First-principles data

1. MgPtNiAl in F-43m: DFT-LDA lowest Γ-point phonon frequency excluding acoustic modes (imaginary reported as negative) 133.3 cm-1
2. Ba-Zn-Ni compound BaZn2Ni in R-3m: MACE-MPA-0 (machine-learned potential) formation energy per atom -0.19 eV per atom
3. ordered PbS0.2Te0.8 in R-3m: MACE-MPA-0 (machine-learned potential) elastic stiffness coefficient c44 30.48 GPa, ν_VRH 0.275, longitudinal wave velocity of the polycrystalline aggregate 2.940 km/s, vt (polycrystal) 1.637 km/s, ΘD (elastic) 168.0 K
4. MgGa2Se3Te in P1: DFT (r2SCAN) formation energy per atom -0.84 eV per atom
5. HfZrV2Sn2 in Cmcm: DFT (r2SCAN) average DOS within approximately ±0.4 eV of the Fermi level 0.638 states/eV per atom, maximum phonon frequency at Γ (simulation cell) 278.5 cm-1
6. Nb-Mn compound Nb5Mn in Cmmm: hybrid DFT (HSE06) incompressibility 189 GPa
7. ZrAu in P4/nmm: hybrid DFT (HSE06) formation energy per atom -0.58 eV per atom
8. magnesium beryllium zinc oxide MgBeZn2O4 in I-42m: MS0 (remark: doubtful: it includes the strain energy of another functional's geometry) formation energy per atom -2.15 eV per atom
9. Zn-Co-In compound ZnCo2In in P4/mmm: DFT (r2SCAN) (remark: without LO-TO splitting) ω_max(Γ) 282 cm-1
10. radium strontium hafnium oxide Ra2SrHf2O7 in I4/mmm: HISS+SOC calculated electronic band gap 5.66 eV
11. W-Ru-Ir compound W2Ru3Ir3 in P-6m2: DFT (PBEsol) incompressibility 368 GPa
12. potassium thallium oxide KTlO2 in P6_3/mmc: hybrid DFT (HSE06) calculated direct band gap 2.140 eV
13. zinc indium oxide Zn3In2O6 in R3m, +1.5% biaxial strain in the (0001) plane: DFT (r2SCAN) lowest Γ-point phonon frequency excluding acoustic modes (imaginary reported as negative) 55.63 cm-1
14. Zn-La-Ag compound ZnLaAg2 in R-3m: hybrid DFT (HSE06) volume 23.0 Å3/atom
15. Ti-Pd-Au compound Ti2PdAu in Fm-3m, on the lattice of Sc2PdAu: WC net spin moment 0.42 μB per atom
16. strontium gold zinc silicide SrAuZnSi2 in I-4m2: DFT (r2SCAN) volumetric mass density 7.003 g/cm³, ⟨dNN⟩ 2.636 Å, a-axis lattice constant 4.314 Å, cell length c 10.35 Å, mean bond length between the Au site and its 4 nearest neighbours 2.569 Å